Compound; Space group; Theory; Heat of formation [eV/atom]
CaIr2SiSn; I4mm; DFT-HSE06; -0.78
Sc4Se3S; Pm-3m; PET-OMAD-S (machine-learned potential); -1.77